HSE06 hybrid DFT predicts that GaAlAsBi in Pmc21 (using the GaAlAsSb cell parameters) has a calculated band gap of 0.4 eV.
HSE06 hybrid DFT gives Li3AgSn2O6 in P21 a calculated band gap of 1.8 eV.
vdW-DF2 gives ScIrGa2 in Cmcm (under uniaxial strain of +3% in the [010] direction) a calculated band gap of 0.0 eV.
HSE06 hybrid DFT predicts that In4AlAs3Sb2 in R3m (+0.75% biaxial strain in the (0001) plane) has a calculated band gap of 0.0 eV.